Computed values

When Al5N3As2 in C2 is calculated with DFT (LDA), the hole conductivity effective mass (directional harmonic mean) is 1.182 mₑ.